transition-state theory on HSE06-D3(BJ)//r2SCAN+rVV10 predicts that the reaction benzaldehyde → C7H6O(CH3)* (in which the surface's Si-C bond parts, with what it took from the surface in brackets) on methylated amorphous SiO2 with 2.8 Si-CH3/nm² and 1.4 OH/nm² (model of SiOCH) (1.45 nm² cell, gas at 10 Pa) (remark: r2SCAN+rVV10 missed its lab check on sticking probabilities; a lower, reacted state exists; one patch of a glass that a learned potential made; the slab may have a lower form; with estimated vibrations) has a log10 of the site-normalised net rate (s⁻¹) at 150 °C, parallel reactions not considered of -28.5, a log10 of the site-normalised net rate (s⁻¹) at 250 °C, parallel reactions not considered of -23.3, a log10 of the site-normalised net rate (s⁻¹) at 350 °C, parallel reactions not considered of -19.8 and a log10 of the site-normalised net rate (s⁻¹) at 450 °C, parallel reactions not considered of -17.2.